Simulation summary

r²SCAN on r²SCAN+rVV10 geometries gives a surface Ni atom (bonded to 6 Al and 4 Ni, and to Ti of the adsorbate; 0.1 Å below the adsorbate-free surface's top heavy atom) beside intact adsorbed TiBr4 on pristine NiAl (110) facet (surface coverage 1.08 nm⁻²) a Bader charge of Ni (ground state) of -2.07 e and a Bader charge of Ni (with the core hole, counting its charge) of -1.40 e.
r²SCAN on r²SCAN+rVV10 geometries gives a surface Ni atom (bonded to 4 Si, and to C and Al of the adsorbate; 0.3 Å above the adsorbate-free surface's top heavy atom) beside intact adsorbed AlMe3 on bare NiSi(010), in the setting Pnma, whose b is the shortest axis (coverage 0.89 per nm²) (remark: the thin slab distorts; the surface is metastable, as it has a lower form; at best metastable, as a reacted form is lower) a Bader charge of Ni (ground state) of -0.55 e and a Bader charge of Ni (with the core hole, counting its charge) of -0.12 e.
r2SCAN predicts that interstitial nickel diffusion in cubic Ta (tantalum) (#229) has a Bader charge of Ni (in the lowest state) of -1.28 e, a magnetic moment of Ni (in the lowest state) of 0.0 μB, a relaxation volume (in the lowest state) of 17.1 Å³ and a shortest Ni-Ta distance (in the lowest state) of 2.20 Å.
r2SCAN gives nickel diffusion by exchange with a vacancy in tetragonal N3 Ta4 (#139) (ordered compound, not a random alloy, X_Ta–V_Ta pair (X = migrating atom)) a Bader charge of Ni (in the lowest state) of -0.31 e, a magnetic moment of Ni (in the lowest state) of 0.0 μB, a relaxation volume (in the lowest state) of -4.1 Å³, a shortest Ni-N distance (in the lowest state) of 2.41 Å and a shortest Ni-Ta distance (in the lowest state) of 2.56 Å.
r²SCAN+rVV10 gives one Ni atom on free-standing monolayer 1H-MoS2 with two neighbouring empty S columns (where it lands) a Bader charge of Ni of 0.04 e, a Hirshfeld moment of Ni of 0.00 μB, a net spin moment of 0 μB and a shortest Ni-Mo distance of 2.39 Å.
r2SCAN predicts that Ni on Ti's site at the coherent twin boundary through the cations on (111) in TiN (Fm-3m) has a Bader charge of Ni (on the site nearest the fault plane) of 0.67 e, a distance from Ni to its nearest atom (on the site nearest the fault plane) of 2.053 Å, a Bader charge of Ni (far from the fault) of 0.59 e, a distance from Ni to its nearest atom (far from the fault) of 1.937 Å and a relaxation volume (far from the fault) of 0.8 Å³.
r²SCAN+rVV10 gives lone Ni adatom on a suspended h-BN sheet, one layer thick, with one SW defect (relaxed adsorption geometry, approach from above) (remark: the atom heals the defect) a Bader charge of Ni of 0.26 e, a Hirshfeld moment of Ni of 0.00 μB, a net spin moment of 0 μB, a shortest Ni-N distance of 1.89 Å and a shortest Ni-B distance of 2.08 Å.
r2SCAN gives substitutional nickel in hexagonal Ru (ruthenium) (#194) a Bader charge of Ni of 0.02 e, a magnetic moment of Ni of 0.0 μB, a relaxation volume of -2.4 Å³ and a shortest Ni-Ru distance of 2.63 Å.
r2SCAN gives an interstitial Ni impurity in hydrogenated silicon nitride dielectric (amorphous SiN:H, [H] = 20 at.%) (charge state -1, averaged over the lowest-energy site in each cell) (remark: the glass is a bond-switching model; the guest binds to a flaw of the glass in some cells) a Bader charge of Ni of 0.26 e and a net spin moment of 1 μB.
r²SCAN+rVV10 gives one Ni atom on free-standing pristine graphene, at 6% biaxial tension (relaxed adsorption geometry) a Bader charge of Ni of 0.53 e, a Hirshfeld moment of Ni of 0.00 μB, a net spin moment of 0 μB and a shortest Ni-C distance of 2.08 Å.
r²SCAN+rVV10 predicts that one Ni atom on free-standing pristine monolayer 1H-MoSe2 (where it lands) has a Bader charge of Ni of 0.25 e, a Hirshfeld moment of Ni of 0.00 μB, a net spin moment of 0 μB, a shortest Ni-Se distance of 2.21 Å and a shortest Ni-Mo distance of 2.58 Å.
r2SCAN predicts that decohesion at a (111) layer of nickel atoms substituting for copper in cubic Cu (copper) (#225) (4.52 Ni atoms/nm² (1 per 4 primitive surface cells), charge-neutral supercell, cleaved between atomic layers 2.06 Å apart, Ni on the relaxed cleavage surface) has a Bader charge of Ni of -0.10 e, a shortest Ni-Cu distance of 2.447 Å and a height of Ni above the outermost host atom of -0.08 Å.
r²SCAN+rVV10 predicts that one nickel atom on free-standing monolayer 1H-WSe2 with oxygen in place of one selenium of the upper face (relaxed adsorption geometry, approach from above) has a Bader charge of Ni of 0.34 e, a Hirshfeld moment of Ni of 0.00 μB, a net spin moment of 0 μB, a shortest Ni-O distance of 2.02 Å, a shortest Ni-Se distance of 2.23 Å and a shortest Ni-W distance of 2.40 Å.
r2SCAN predicts that Ni_W at the unstable stacking fault along the 1/2[1-11] slip path on (110) in cubic W (tungsten) (#229) has a Bader charge of Ni (on the site nearest the fault plane) of -0.42 e, a distance from Ni to its nearest atom (on the site nearest the fault plane) of 2.623 Å, a Bader charge of Ni (far from the fault) of -0.32 e, a distance from Ni to its nearest atom (far from the fault) of 2.726 Å and a relaxation volume (far from the fault) of -3.9 Å³.
r2SCAN predicts that an extra Ni atom in amorphous CaMgSi2O6 (charge +2, mean over cells' lowest sites) (remark: a learned potential made the glass) has a Bader charge of Ni of 1.29 e and a net spin moment of 2 μB.
r2SCAN gives Ni migration by the vacancy mechanism in TiC (Fm-3m) (on C's site, paired with a vacancy of C) a Bader charge of Ni (at the transition state) of -0.75 e, a magnetic moment of Ni (at the transition state) of 0.0 μB, a relaxation volume (at the transition state) of 14.1 Å³, a shortest Ni-C distance (at the transition state) of 1.94 Å and a shortest Ni-Ti distance (at the transition state) of 2.23 Å.